formula  space group  functional  energy of formation [eV per atom]
Hg2AlGa3Se4  Cm  r2SCAN meta-GGA  -0.56
SnTaNbO6  Cm, No. 8  DFT (PBEsol)  -2.44